Calculated properties

Within LAK on r2SCAN geometries, a Zn atom (neighbours O at 1.95 and 2.05 Å; nearest metal Zn at 2.89 Å; 1.87 Å from the defect) with the most spin in its sphere at an O vacancy holding one H (charge 0; as H on metal; the missing O was bonded to 1 In and 2 Zn; nearest metals Zn at 1.9 Å, In at 2.2 Å, Zn at 2.2 Å, In at 2.8 Å and Zn at 3.1 Å) in In-Ga-Zn oxide (amorphous, 2:1:3 metal atomic ratio) (remark: a learned potential made the glass; it may ionize in a larger cell; this form is never the stable one in HSE06) is found to have a net s spin on the atom (in its PAW sphere) of 0.177 electrons, a net p spin on the atom (in its PAW sphere) of 0.069 electrons and a net d spin on the atom (in its PAW sphere) of -0.009 electrons.
Within DFT-LDA, layered hexagonal AlN with Zr donors on 6.25% of the cation sublattice and compensating metal-site vacancies on 2.08% of it, flat layers imposed (in-plane lattice fixed to that of wurtzite (0001) at 0% biaxial strain, one Al44Zr3N48 special quasirandom structure) (remark: not checked against measurements) is found to have a lattice constant a of 3.134 Å and a lattice constant c of 4.386 Å.
Within r2SCAN+rVV10, tetragonal (P42/nmc) Hf0.5Zr0.5O2 with Ca on 6.25% of the cation sites and compensating vacancies on 3.12% of the O sites (clamped to the polar phase's (001) plane at 0% biaxial strain, in its own lowest orientation, one quasi-random Hf15Zr15Ca2O62 cell) (remark: the tetragonal cell is distorted, and is tetragonal only on average) is found to have a mean in-plane stress (positive if tensile) of 1.2 GPa.
An ordered monolayer of the thiol C12H23F3S (R-SH → RS* + H*, R = 12,12,12-trifluorododecyl, H* on a surface anion) on clean AlN(10-10) surface (grafting density 4.32 molecules/nm², 2 per simulation cell) was studied in rev-vdW-DF2 (remark: this kind of calculation missed its lab check), where its monolayer thickness (from the uncoated surface's top atom to the molecules', not counting H) equals 14.6 Å.
A C atom (bonded to O and Co, and to Ir of the surface; one of 2 alike) of intact adsorbed dicobalt hexacarbonyl tert-butylacetylene on O-covered Ir(111) (0.25 ML, fcc sites, 2×2) (surface coverage 0.98 nm⁻²) was studied in r2SCAN on r2SCAN+rVV10 geometries (remark: at best metastable, as a reacted form is lower), where its Bader charge of C (ground state) equals 0.87 e, its Bader charge of C (with the core hole, counting its charge) equals 0.17 e, its adsorbate's gain of Bader electrons with the core hole (which overstates the charge transfer) equals 1.01 and its range of the initial-state C 1s shifts over the like atoms (highest less lowest) equals 0.08 eV.
Within ωB97X-D3(BJ), the transition state of the gas-phase ligand exchange Pt(CH2CHCH2)2 + SiH3N(CH3)2 → Pt(CH2CHCH2)(N(CH3)2) + SiH3CH2CHCH2 (singlet path, step 2 of 2) is found to have a Si-C distance (bond that the reaction forms) of 1.89 Å and a Si-C Mayer bond order (bond that the reaction forms) of 1.02.
Within optB88-vdW//rev-vdW-DF2, RuO4 adsorbed on Ru(0001) with a precoverage of 5.9 CO nm⁻² (surface cell area 1.02 nm²) (remark: the same calculation in rev-vdW-DF2 missed its lab check on clean surfaces; an adsorbed state may be short-lived; it may split as it lands; a ligand has nearly left the adsorbed molecule) is found to have a change in adsorption energy from the clean surface (positive if weaker) of 0.73 eV.
Within HSE, Ca migration by the vacancy mechanism in theta-Al2O3 in C2/m (path: the lowest for long-range travel along one line, on Al's site, paired with a vacancy of Al, charge -4) (remark: depends on the cell's size; not checked against measurements) is found to have a migration barrier of 3.16 eV.
Within r2SCAN on r2SCAN+rVV10 geometries, intact adsorbed benzotriazole on OH- and H-passivated Si(100)-2×1 (one of each per dimer, OH lining one side of the row and H the other) (surface coverage 0.85 nm⁻²) (remark: the surface is metastable, as it has a lower form) is found to have a shift of the vacuum level by the adsorbate (relative to the adsorbate-free surface) of -0.34 eV.
thermal ALD of NiSi on Ni/Si-terminated NiSi(010) (axes b < a < c) from Ni(iPr-amd)2, then Si2H6 (doses: 10 Pa for 2 s then 100 Pa for 10 s, with 5 s purges, iPr-amd: N,N'-diisopropylacetamidinate) was studied in a mean-field microkinetic model on RPBE//rev-vdW-DF2 (worse than guessing on published processes) (remark: this model missed its lab check; may include a sideways shift of the top layer, which this method favours; growth from the precursor alone may be false; the precursor already loosens a ligand as it lands; the model has no sink for the precursor's carbon, so any that stays limits growth; saturation is unsure, as dense layers rebuild the surface; no growth of NiSi; that may be false, as this functional puts deposition too far uphill), where its net Ni growth per cycle (400 °C) equals 0.00 atoms/nm² and its net Si growth per cycle (400 °C) equals 0.00 atoms/nm².
An O atom (bonded to 2 In and 1 Ga; 2.74 Å from the defect) at an O vacancy holding two H (charge 0; as two H on metals; the missing O was bonded to 1 In and 2 Ga; nearest metals Ga at 1.9 Å, Ga at 2.0 Å, In at 2.5 Å, In at 3.1 Å and In at 3.3 Å) in amorphous oxide of In and Ga in the atomic ratio 2:1 was studied in r²SCAN (remark: such values missed their lab check; a learned potential made the glass), where its quadrupole coupling C_Q of ¹⁷O equals 5.31 MHz and its field-gradient asymmetry η equals 0.75.
Within transition-state theory on ωB97M-V//r2SCAN+rVV10, the etch step (*O)2SiF2 + Cl2(g) → (*O)SiClF2 + *OCl (Cl2 breaking the Si-O back bond) on α-quartz SiO2(0001) with 9.7 F per nm² (1.44 nm² cell) (remark: r2SCAN+rVV10 missed its lab check on barriers; a lower path may exist) is found to have a log10 of the rate of crossing the barrier in s⁻¹ (from the gas at 1 Torr, per free site, 25 °C) of -50.7, a log10 of the rate of crossing the barrier in s⁻¹ (from the gas at 1 Torr, per free site, 250 °C) of -28.1, a log10 of the rate of crossing the barrier in s⁻¹ (from the gas at 1 Torr, per free site, 600 °C) of -15.9, a log10 of the rate constant of crossing the barrier in s⁻¹ (from the adsorbed state, 25 °C) of -43.9 and a log10 of the rate constant of crossing the barrier in s⁻¹ (from the adsorbed state, 250 °C) of -20.2.
a vacuum-separated Hf0.5Zr0.5O2 (101) slab containing 8 cation planes and constructed from the non-centrosymmetric orthorhombic structure (space group Pca2_1) (P ∥ c, alternating Hf/Zr planes, 3 NH3(ads)/37 Å² on each face) was studied in PBEsol on r2SCAN+rVV10 geometries (remark: not checked against measurements; includes the effect of the field from its faces' net charge; it may have no barrier to the lower form; only metastable), where its excess energy per surface area (mean of both faces, relative to the crystal and free NH3 at 0 K) equals 0.508 J/m² and its energy relative to the bulk monoclinic (P21/c) phase and free NH3 at 0 K equals 201.0 meV per cation.
The point defect Al_Y in cubic Y2O3 (charge +2, spin 1, on the Y site with 6 O at a mean 2.28 Å, about C2 symmetry, nucleus: O with 4 Y at 2.22 to 2.38 Å, 2.74 Å from the atom with the most spin, mean of 2 alike) was studied in DD-PBE0 on HSE06 geometries (remark: the sign means little, as η is near 1), where its quadrupole coupling eQVzz/h of ¹⁷O equals -1.03 MHz.
Interstitial H (charge +1; 1.3 Å into the amorphous SiO2 from the interface; nearest its centre are H at 0.0 Å, O at 1.0 Å and Si at 2.3 Å) in a stack of m-HfO2(001) on a-SiO2 was studied in PBEsol on HSE06 geometries (remark: atoms' shifts narrowly missed their lab check; one small model of the interface), where its initial-state O 1s binding-energy shift caused by the defect (one atom 1.0 Å from the defect's centre) equals 2.31 eV, its initial-state Si 2p binding-energy shift caused by the defect (one atom 2.3 Å from the defect's centre) equals 0.95 eV, its initial-state O 1s binding-energy shift caused by the defect (one atom 2.7 Å from the defect's centre, the lower in value of 2 sorts there) equals 0.39 eV, its initial-state O 1s binding-energy shift caused by the defect (one atom 2.7 Å from the defect's centre, the higher in value of 2 sorts there) equals 0.49 eV, its initial-state O 1s binding-energy shift caused by the defect (one atom 2.8 Å from the defect's centre) equals 0.64 eV and its initial-state Hf 4f binding-energy shift caused by the defect (one atom 3.0 Å from the defect's centre) equals 0.56 eV.
A surface Ta atom (bonded to 3 N, and to 2 C and O of the adsorbate; level with the adsorbate-free surface's top heavy atom; one of 2 alike) beside reacted hexafluoroacetylacetone (enol) (split into C5HF6O2 (on Ta) and H (on Ta)) on bare θ-TaN(0001), ending in Ta (coverage 1.12 per nm²) was studied in PBEsol ΔSCF on r2SCAN+rVV10 geometries (remark: its lab check passed, but had no case like this; the surface is metastable, as it has a lower form; other products may be lower), where its core-level Ta 4f7/2 binding-energy shift (relative to the substrate's own line) equals -0.46 eV.